{"compound": "Mg₃ZnO₄", "space_group": "Pmm2", "system": "in-plane biaxial strain of +0.75%, (010) orientation ({0001} in the parent hexagonal cell)", "method": "HSE06@PBE", "calculated widest gap near the Fermi level [eV]": 3.583, "calculated gap between filled and empty levels [eV]": 3.583}
{"compound": "LiH", "space_group": "Fm-3m", "system": "Pb substituting for Li, 1 in 27", "method": "PBE0", "calculated widest gap near the Fermi level [eV]": 2.423, "calculated gap between filled and empty levels [eV]": 0.000}
{"compound": "Sc₂InN₃", "space_group": "P3̄m1", "system": "+3% biaxial strain in the (0001) plane ({111} of the parent cubic lattice)", "method": "DFT-LDA", "calculated widest gap near the Fermi level [eV]": 1.002, "calculated gap between filled and empty levels [eV]": 1.002}
{"compound": "AlHfN₂F", "space_group": "P6̄m2", "system": "substitutional zinc impurity at the aluminum site (Zn_Al), 16.7% Zn substitution", "method": "RPBE", "calculated widest gap near the Fermi level [eV]": 2.076, "calculated gap between filled and empty levels [eV]": 0.000}
{"compound": "LiAgF₂", "space_group": "I4̄2d", "method": "DFT (PBE)", "calculated widest gap near the Fermi level [eV]": 1.334, "calculated gap between filled and empty levels [eV]": 1.334}
{"compound": "GaSc₃O₆", "space_group": "R3̄", "system": "neutral oxygen vacancy (V_O), simulation box of 40 atoms", "method": "HSEsol", "calculated widest gap near the Fermi level [eV]": 3.747, "calculated gap between filled and empty levels [eV]": 3.747}
{"compound": "SnGe₂O₆", "space_group": "C2/c", "method": "PBE0+D3(BJ)-ATM", "calculated widest gap near the Fermi level [eV]": 4.965, "calculated gap between filled and empty levels [eV]": 4.965}
{"compound": "Mg₂CdO₃", "space_group": "C2/m", "method": "DFT (PBEsol)", "calculated widest gap near the Fermi level [eV]": 1.926, "calculated gap between filled and empty levels [eV]": 1.926}
{"compound": "In₂B₃N₅", "space_group": "Imm2", "method": "DFT (PBEsol)", "calculated widest gap near the Fermi level [eV]": 1.226, "calculated gap between filled and empty levels [eV]": 1.226}
{"compound": "BiSb3O4Br4", "system": "Pb substituting for Sb (site 2 of 2) in a sheet, 1 in 6", "method": "r2SCAN+rVV10", "calculated widest gap near the Fermi level [eV]": 2.049, "calculated gap between filled and empty levels [eV]": 0.000}
{"compound": "WMo₃S₈", "space_group": "Pmm2", "system": "substitutional selenium impurity at the sulfur site (Se_S) (site 3 of 4), 1 out of 16", "method": "HSE06@PBE", "calculated widest gap near the Fermi level [eV]": 1.291, "calculated gap between filled and empty levels [eV]": 1.291}
{"compound": "hexagonal zinc(II) selenide", "method": "HSE06@PBE", "calculated widest gap near the Fermi level [eV]": 2.294, "calculated gap between filled and empty levels [eV]": 2.294, "measured": "band gap 2.83 eV (wurtzite, 300 K)"}